Simulation summary

When orthorhombic Ga5N3Se3 (Pmm2) is calculated with PET-MAD-S 1.6 (machine-learned potential), the formation energy is -0.48 eV per atom. We ran SevenNet-l3i5 (machine-learned potential) on monoclinic ordered Sc3Sn0.5Ge0.5Se2 (C2/m) and found that its formation energy is -1.33 eV per atom. We ran optB86b-vdW on monoclinic Sn4Ge7C5 (Pm) (remark: doubtful: it includes the strain energy of another functional's geometry) and found that its formation energy is 0.53 eV per atom. When orthorhombic TiSiO4 (Cmmm) is calculated with SCAN, the formation energy is -3.11 eV per atom. We ran r2SCAN+D3(BJ) on trigonal GaAgP2Se6 (P-31c) and found that its formation energy is -0.27 eV per atom. We ran GAM on monoclinic Ni2Rh4WTa (C2) (remark: doubtful: it includes the strain energy of another functional's geometry) and found that its formation energy is -0.27 eV per atom. When Ge3SeS5 (R3) is calculated with HSE06+D3(BJ) (remark: doubtful: it includes the strain energy of another functional's geometry), the formation energy is -0.35 eV per atom. We ran RPA@r2SCAN on NaLiZnS2 (P3m1) and found that its formation energy is -1.36 eV per atom.